Calculated properties

Calculations on the Si_P defect (site 4 of 4) in orthorhombic Nb8As3P5 in Amm2 (1 in 10) with mBEEF (remark: doubtful: it includes the strain energy of another functional's geometry) yield a substitution energy of 1.62 eV.
With PET-OMAD-S (machine-learned potential), we obtain for the Pb_As defect in hexagonal Zr4C2SbAs in P-6m2 (1 in 4) a substitution energy of 2.38 eV.
With optB88-vdW, we obtain for Ge substituting for Al in WAlO4 in C2/m (1 in 6) (remark: doubtful: it includes the strain energy of another functional's geometry) a substitution energy of 4.74 eV.
Calculations on the Cd_Al defect in tetragonal AuCu2AlS4 (gold copper aluminum sulfide) in I-42m (1 in 4) with DFT-HSE06 yield a substitution energy of 2.55 eV.
With SevenNet-l3i5 (machine-learned potential), we obtain for Al substituting for Mg in MgZn2O3 in C2221 (1 in 8) a substitution energy of -0.91 eV.
Calculations on the Pd_Ni defect in cubic Ni-Ga compound Ni3Ga7 in Im-3m (1 in 12) with DFT-PBEsol yield a substitution energy of -0.25 eV.
Calculations on the S_N defect in rhombohedral Hf2InN (hafnium indium nitride) in R-3m (1 in 7) with rMS-RPBEl (remark: doubtful: it includes the strain energy of another functional's geometry) yield a substitution energy of 1.83 eV.
Calculations on Te substituting for I in NbSe2IBr in P-1 (1 in 6) with DFT-PBEsol (remark: doubtful: it includes the strain energy of another functional's geometry) yield a substitution energy of 1.23 eV.
With BLYP, we obtain for the Sr_Ba defect in Ruddlesden-Popper ZrBa2O4 in I4/mmm (1 in 10) (remark: doubtful: it includes the strain energy of another functional's geometry) a substitution energy of 0.01 eV.
Calculations on Lu substituting for Sc in AlB2-type ScB2 in P6/mmm (1 in 18) with r2SCAN+D3(BJ)+SOC (remark: doubtful: it includes the strain energy of another functional's geometry) yield a substitution energy of 0.52 eV.
With r2SCAN+rVV10+SOC, we obtain for Pb substituting for Ge in hexagonal-diamond Ge in P63/mmc (1 in 48) (remark: doubtful: it includes the strain energy of another functional's geometry) a substitution energy of 0.91 eV.
Calculations on the Zn_Ge defect (9-fold site) in monoclinic Sr2Au2Ge3 (strontium gold germanide) in P21/m (1 in 12) with DFT-PBEsol yield a substitution energy of 0.20 eV.
With PET-OMat-S (machine-learned potential), we obtain for the Zn_Cu defect in monoclinic Ba2Cu2Cd2S5 (barium copper cadmium sulfide) in C2/m (1 in 6) a substitution energy of 0.06 eV.
Calculations on the Ca_Sr defect (next to 4 In and 3 Sn) in monoclinic Sr-In-Sn compound Sr2InSn in P21/m (1 in 16) with DFT-HSE06 yield a substitution energy of 0.11 eV.
Calculations on In substituting for Zn in La2Rh3Zn in R-3m (1 in 4) with optB88-vdW (remark: doubtful: it includes the strain energy of another functional's geometry) yield a substitution energy of 0.09 eV.
With DFT-PBEsol, we obtain for Cd substituting for Bi (next to 8 Bi and 4 Sr) in SrCaBi6 in P4/mmm (1 in 24) (remark: doubtful) a substitution energy of 0.28 eV.
With DFT-PBEsol, we obtain for the Se_Be defect in β-beryllium monoxide (1 in 16) a substitution energy of 9.70 eV.
With DFT-HSE06, we obtain for Si substituting for Al (site 2 of 2) in Ga2Al2BAs5 in R3m (1 in 8) (remark: doubtful: it includes the strain energy of another functional's geometry) a substitution energy of 2.05 eV.
With optB88-vdW, we obtain for the Hf_Zr defect in orthorhombic ZrTiMo2Si4 (zirconium titanium molybdenum silicide) in Pmm2 (1 in 4) (remark: doubtful: it includes the strain energy of another functional's geometry) a substitution energy of 0.04 eV.
With DFT-r2SCAN, we obtain for the Pd_Ta defect in double perovskite strontium aluminum tantalate (1 in 4) (remark: doubtful) a substitution energy of 11.40 eV.
Calculations on the S_N defect in tetragonal TaSrNO2 in P4mm (1 in 6) with PET-OMAD-S (machine-learned potential) yield a substitution energy of -0.05 eV.
Calculations on the Hg_Zn defect in tetragonal Cs3ZnH5 (cesium zinc hydride) in I4/mcm (1 in 4) with DFT-r2SCAN yield a substitution energy of 0.89 eV.
Calculations on the La_Ba defect (17-fold site) in triclinic Ba-Ag-Ga compound Ba3Ag8Ga3 in P-1 (1 in 6) with DFT-PBEsol yield a substitution energy of -0.62 eV.
Calculations on the Te_At defect in monoclinic PbAt2 in C2/m (1 in 24) with r2SCAN+rVV10 yield a substitution energy of 1.74 eV.
Calculations on the Gd_La defect in trigonal La-Pt-Cu-In compound La3Pt2CuIn3 in P31m (1 in 9) with DFT-PBEsol yield a substitution energy of -0.06 eV.
Calculations on Sr substituting for Ta (site 3 of 3) in TaSe2 in P-6m2 (1 in 16) with rVV10 yield a substitution energy of 1.33 eV.
With DFT-r2SCAN, we obtain for vanadium on the manganese site in tetragonal Mg-Mn-Au compound MgMnAu2 in P4/mmm (1 in 8) a substitution energy of 0.86 eV.
Calculations on the F_N defect in zinc-blende gallium mononitride in F-43m (1 in 16) with WC (remark: doubtful: it includes the strain energy of another functional's geometry) yield a substitution energy of 0.08 eV.
Calculations on the Ga_Zn defect in orthorhombic Fr2ZnSe2 (francium zinc selenide) in Ibam (1 in 6) with DFT-HSE06 (remark: doubtful: it includes the strain energy of another functional's geometry) yield a substitution energy of 1.31 eV.
With PET-MAD-S 1.6 (machine-learned potential), we obtain for the W_V defect in tetragonal Ti-V-Mo compound TiVMo6 in P4/mmm (1 in 4) a substitution energy of 0.29 eV.
Calculations on the Sn_Si defect in tetragonal Mn2LaBSi2 in P4/mmm (1 in 8) with DFT-r2SCAN (remark: doubtful) yield a substitution energy of 0.93 eV.
With DFT-r2SCAN, we obtain for the Co_Ge defect (site 1 of 2) in orthorhombic germanium disulphide (GeS2) in Fdd2 (1 in 12) a substitution energy of 1.77 eV.